First-principles data

formula; space group; theory; formation enthalpy [eV atom⁻¹]
orthorhombic PPd4; Cmmm, #65; r2SCAN; -0.43